DFT results

Crystal	System	Method	Remark	E_des of the gaseous product [eV]
α-quartz SiO2(0001) (bare, siloxane-bridged surface, no silanols)	etch step (*O)3SiF + HF(g) + H2O(g) → (*O)2SiF2 + *OH + H2O(g) (HF breaking the Si-O back bond, with H2O as the proton's relay; once the site has reacted with 1 HF), computational cell spanning 1.44 nm² in the surface plane	HSE06-D3(BJ)//r2SCAN+rVV10	not checked against measurements; a better way to the gas may need less	0.48